crystal & symmetry & case & method & density of states within about 0.2 eV of the Fermi level [states/eV per atom] \\
\hline
(10-11) YAlSi$_2$ surface & P-3m1 & 16.9 Å film & vdW-DF2 & 0.333 \\
(100) V$_4$Ru$_4$Ni$_5$ surface & I4/m & 13.8 Å film & DFT-PBEsol & 1.011 \\